Computed values

third intermediate in the aqueous cleavage of the Si-O bond of Si(OSiH3)2(OCH3)-OSiH3 (a cluster model of SiO2) by water, 3 further explicit waters, in pure water, associative path; at this point: adduct by ωB97M-V/SMD//B3LYP-D4 -> Si-O Wiberg bond order (bond to the leaving group) 0.61, central Si atomic charge (IAO) 1.86 e, leaving O atom charge (IAO) -1.03 e
reaction intermediate for Si–O bond cleavage by NH2O⁻ in the SiO2 cluster model Si(OH)2F-OSi(OH)3 in aqueous solution, 3 further explicit waters, etchant at 1 mol/L, associative path; at this point: adduct by ωB97M-V/SMD//B3LYP-D4 -> Si-O Wiberg bond order (bond to the leaving group) 0.65, central Si atomic charge (IAO) 1.90 e, leaving O atom charge (IAO) -1.03 e
intermediate in the aqueous cleavage of the Si-O bond of Si(OH)2-O in the ring Si(OH)2O(SiH2O)2 (a cluster model of strained SiO2) by HF, 3 further explicit waters, etchant at 1 mol/L, associative path; at this point: adduct by ωB97M-V/SMD//B3LYP-D4 -> Si-O Wiberg bond order (bond to the leaving group) 0.50, central Si atomic charge (IAO) 1.91 e, leaving O atom charge (IAO) -1.00 e, Wiberg bond order of the new Si–F bond 0.48
first transition state in the aqueous cleavage of the Si-O bond of Si(OH)3-OSiH3 (a cluster model of SiO2) by HF with H3PO4, 3 further explicit waters, etchant at 1 mol/L, its parts already together, associative path; at this point: Si-F forms by ωB97M-V/SMD//B3LYP-D4 -> Si-O Wiberg bond order (bond to the leaving group) 0.66, central Si atomic charge (IAO) 1.92 e, leaving O atom charge (IAO) -1.03 e, Wiberg bond index (WBI) for the incipient Si–F bond 0.23
first intermediate in the aqueous cleavage of the Si-O bond of SiH(OSiH3)2-OSiH3 (a cluster model of hydrogen silsesquioxane) by acid hydrolysis with H3O⁺, 3 further explicit waters, etchant at 1 mol/L, associative path; at this point: adduct by ωB97M-V/SMD//B3LYP-D4 -> Si-O Wiberg bond order (bond to the leaving group) 0.73, central Si atomic charge (IAO) 1.64 e, leaving O atom charge (IAO) -1.01 e
intermediate in the aqueous cleavage of the Si-O bond of Si(NHSiH3)(OSiH3)(OH)-OSiH3 (a cluster model of silicon oxynitride) by F⁻, 3 further explicit waters, etchant at 1 mol/L, associative path; at this point: adduct by ωB97M-V/SMD//B3LYP-D4 -> Si-O Wiberg bond order (bond to the leaving group) 0.51, central Si atomic charge (IAO) 1.85 e, leaving O atom charge (IAO) -1.02 e, Wiberg bond order of the new Si–F bond 0.47
second transition state in the aqueous cleavage of the Si-O bond of Si(OH)3-OSi(OH)3 (a cluster model of SiO2) by water (helped by NH4⁺), 3 further explicit waters, etchant at 1 mol/L, associative path; at this point: H transfer by ωB97M-V/SMD//B3LYP-D4 -> Si-O Wiberg bond order (bond to the leaving group) 0.63, central Si atomic charge (IAO) 1.88 e, leaving O atom charge (IAO) -1.03 e
first transition state in the aqueous cleavage of the Si-O bond of Si(OH)3-OPO(OH)2 (a cluster model of phosphosilicate glass) by water (helped by H3PO4), 3 further explicit waters, etchant at 1 mol/L, associative path; at this point: Si-O forms by ωB97M-V/SMD//B3LYP-D4 -> Si-O Wiberg bond order (bond to the leaving group) 0.61, central Si atomic charge (IAO) 1.91 e, leaving O atom charge (IAO) -0.97 e, Wiberg bond index (WBI) for the incipient Si–O bond 0.24